{"formula": "bare TiN(100) versus amorphous SiO2 with 4.1 OH per nm²", "case": "initial uptake of RuO4 after the inhibitor butylamine (100 Pa; a full layer wherever it stays), P_prec = 10 Pa", "xc": "transition-state theory on optB88-vdW//r2SCAN+rVV10 (no better than guessing on published processes)", "remark": "r2SCAN+rVV10 missed its lab check on sticking probabilities; first steps on ideal surfaces, not a film's selectivity; one patch of a glass that a learned potential made; the limits are for a further step that takes 1 s or no time; the slab has a lower form; this approach missed its lab check on selectivity; uptake on TiN(100) is rough", "lower limit of log10 of the uptake rate on TiN(100) over that on SiO2 (150 °C)": 10.1, "lower limit of log10 of the uptake rate on TiN(100) over that on SiO2 (250 °C)": 9.0, "lower limit of log10 of the uptake rate on TiN(100) over that on SiO2 (350 °C)": 8.2, "upper limit of log10 of the uptake rate on TiN(100) over that on SiO2 (150 °C)": 22.2, "upper limit of log10 of the uptake rate on TiN(100) over that on SiO2 (250 °C)": 21.1, "upper limit of log10 of the uptake rate on TiN(100) over that on SiO2 (350 °C)": 20.3}